According to r2SCAN with HSE06 band edges, boron incorporated on the oxygen sublattice in cubic La$_{2}$O$_{3}$ (remark: an unsure finite-size correction) has a ZPL position for electron capture by a center of charge +5 of 2.47 eV, a reorganisation energy λ for electron capture by a centre of charge +5 of 0.78 eV, an average phonon energy ⟨ħω⟩ for electron trapping at a defect of charge +5 of 46 meV, a lower bound on the electron–phonon coupling strength (Huang–Rhys S) for electron capture at defect charge +5 of 17.1, a classical ΔE$_{b}$ for nonradiative electron capture at charge +5 of 0.92 eV and a luminescence band width at room temperature for capture of an electron by the defect with charge +5 of 0.53 eV.

At the DD-PBE0 on HSE06 geometries level, Hf on Si's site next to a vacancy of N in beta-Si3N4 (P63/m) (charge -2, spin 1/2, on the N site with 3 Si at a mean 1.74 Å, about Cs symmetry, nucleus: Si with 4 N at 1.68 to 1.76 Å, 3.06 Å from the atom with the most spin) (remark: the isotropic part lacks core polarization) shows an A$_{iso}$(²⁹Si) of -6.96 MHz and a ²⁹Si anisotropic HFCC A$_{aniso}$ (A∥ = A$_{iso}$ + 2A_aniso) of -2.74 MHz.